hexagonal MnFe6Ge (P-6m2) | PBEsol (remark: doubtful: the cells may differ in a second way, such as a distortion that only some of them made, so their differences needn't come from the stated change) | electronic density of states near the Fermi level (within about 0.2 eV) 1.095 states/eV per atom
tetragonal Au3AgIn3Sb2 (I-4m2) | MGGAC | electronic density of states near the Fermi level (within about 0.2 eV) 0.272 states/eV per atom